First-principles data

wurtzite AlN (P63mc), Ca on Al's site next to Sc on Al's site, charge +1, spin 1, about Cs symmetry, nucleus: N with 3 Al at 1.90 to 1.94 Å and 1 Ca at 2.22 Å, with the most spin, mean of 2 alike by HSE06 -> principal component of A(¹⁴N) with the smallest absolute value -6.25 MHz, nitrogen-14 hyperfine interaction tensor eigenvalue with the middle absolute value -6.27 MHz, largest-magnitude principal value of the ¹⁴N hyperfine tensor 47.5 MHz, core contribution to A_iso(¹⁴N) -17.8 MHz
alpha-quartz SiO2 (P3221), N on O's site next to interstitial Li, charge +1, spin 1/2, about C1 symmetry, nucleus: N with 2 Si at 1.72 to 1.73 Å and 1 Li at 2.00 Å, part of the defect and with the most spin by HSE06 -> principal component of A(¹⁴N) with the smallest absolute value -14.4 MHz, nitrogen-14 hyperfine interaction tensor eigenvalue with the middle absolute value -15.1 MHz, largest-magnitude principal value of the ¹⁴N hyperfine tensor 105 MHz, core contribution to A_iso(¹⁴N) -38.8 MHz
wurtzite gallium(III) nitride (P63mc), Ag_Ga defect, charge 0, spin 1, about Cs symmetry, nucleus: N with 3 Ga at 1.89 to 1.92 Å and 1 Ag at 2.13 Å, 3.49 Å from the atom with the most spin, mean of 2 alike by HSE06 -> principal component of A(¹⁴N) with the smallest absolute value 0.15 MHz, nitrogen-14 hyperfine interaction tensor eigenvalue with the middle absolute value 1.87 MHz, largest-magnitude principal value of the ¹⁴N hyperfine tensor 12.8 MHz, core contribution to A_iso(¹⁴N) -4.72 MHz
β-silicon nitride, Ge_Si–C_Si center, charge +1, spin 1/2, about C1 symmetry, nucleus: N with 3 Si at 1.74 to 1.75 Å, 2.79 Å from the atom with the most spin by HSE06 -> principal component of A(¹⁴N) with the smallest absolute value 2.35 MHz, nitrogen-14 hyperfine interaction tensor eigenvalue with the middle absolute value 2.36 MHz, largest-magnitude principal value of the ¹⁴N hyperfine tensor 13.3 MHz, core contribution to A_iso(¹⁴N) -3.44 MHz
ZrSiO4 (zirconium orthosilicate) (I41/amd), N_O–N_O center, charge -1, spin 1/2, about C1 symmetry, nucleus: N with 1 Si at 1.71 Å and 2 Zr at 2.16 to 2.26 Å, part of the defect and with the most spin by HSE06 (remark: this charge is never the stable one) -> principal component of A(¹⁴N) with the smallest absolute value -12.6 MHz, nitrogen-14 hyperfine interaction tensor eigenvalue with the middle absolute value -14.0 MHz, largest-magnitude principal value of the ¹⁴N hyperfine tensor 93.0 MHz, core contribution to A_iso(¹⁴N) -35.5 MHz
zinc-blende GaP (F-43m), N on P's site next to a vacancy of Ga, charge -2, spin 1/2, about C1 symmetry, nucleus: N with 3 Ga at 1.91 Å, part of the defect, 4.11 Å from the atom with the most spin by HSE06 -> principal component of A(¹⁴N) with the smallest absolute value 0.10 MHz, nitrogen-14 hyperfine interaction tensor eigenvalue with the middle absolute value -0.25 MHz, largest-magnitude principal value of the ¹⁴N hyperfine tensor -0.34 MHz, core contribution to A_iso(¹⁴N) -0.12 MHz
m-hafnia, N_O–La_Hf center, charge -1, spin 1/2, on the O site with 4 Hf at a mean 2.20 Å, about C1 symmetry, nucleus: N with 3 Hf at 2.17 to 2.24 Å and 1 La at 2.42 Å, part of the defect and with the most spin by HSE06 (remark: this charge is never the stable one) -> principal component of A(¹⁴N) with the smallest absolute value -16.8 MHz, nitrogen-14 hyperfine interaction tensor eigenvalue with the middle absolute value -17.4 MHz, largest-magnitude principal value of the ¹⁴N hyperfine tensor 93.2 MHz, core contribution to A_iso(¹⁴N) -37.4 MHz
BN (F-43m), Be on B's site next to Be on B's site, charge -1, spin 1/2, about C2v symmetry, nucleus: N with 2 B at 1.49 Å and 2 Be at 1.69 to 1.70 Å, with the most spin by HSE06 -> principal component of A(¹⁴N) with the smallest absolute value -9.60 MHz, nitrogen-14 hyperfine interaction tensor eigenvalue with the middle absolute value -9.63 MHz, largest-magnitude principal value of the ¹⁴N hyperfine tensor 62.2 MHz, core contribution to A_iso(¹⁴N) -23.7 MHz
sinoite (disilicon dinitride oxide), N_O–B_Si center, charge -1, spin 1/2, about C1 symmetry, nucleus: N with 1 B at 1.60 Å and 2 Si at 1.70 to 1.71 Å, 2.43 Å from the atom with the most spin by HSE06 -> principal component of A(¹⁴N) with the smallest absolute value 12.4 MHz, nitrogen-14 hyperfine interaction tensor eigenvalue with the middle absolute value 12.6 MHz, largest-magnitude principal value of the ¹⁴N hyperfine tensor 22.1 MHz, core contribution to A_iso(¹⁴N) -2.86 MHz